First-principles data

| compound | symmetry | functional | remark | relative energy E<sub>rel</sub> (reference: P21 structure) [meV per atom] |
|---|---|---|---|---|
| wurtzite Si<sub>0.5</sub>Ge<sub>0.5</sub> | P6<sub>3</sub>mc | r2SCAN meta-GGA | - | 17.02 |
| KNbCl<sub>6</sub> | I-4m2 | PET-MAD-S 1.6 (machine-learned potential) | doubtful: it includes the strain energy of another functional's geometry | 8.05 |
| ordered Hf<sub>0.5</sub>Zr<sub>0.5</sub>O<sub>2</sub> | I4<sub>1</sub>/a | DFT (PBE) | doubtful: it includes the strain energy of another functional's geometry | 48.11 |
| SiO<sub>2</sub> | I4<sub>1</sub>/amd | BKS (force field) | - | -158.2 |